DFT results

formula & space group & case & functional & result \\
\hline
LiCrSiO4 & Pnma & - & PBE+U & largest spin moment on one atom 2.950 μB \\
hexagonal erbium disilicide & - & (0001) in-plane biaxial strain of -3%, no out-of-plane cell relaxation & DFT-PBEsol & largest spin moment on one atom 2.347 μB; mean in-plane stress, positive in tension -8.774 GPa \\
KCr2Ir2O8 & C2/m & - & DFT-r2SCAN & largest spin moment on one atom 2.730 μB \\
VAl$_{3}$O$_{6}$ & R3 & (0001) in-plane biaxial strain of +1% & DFT-PBE & largest spin moment on one atom 1.830 μB; energy relative to the unstrained cell 2.538 meV/atom; mean in-plane stress, positive in tension 4.730 GPa \\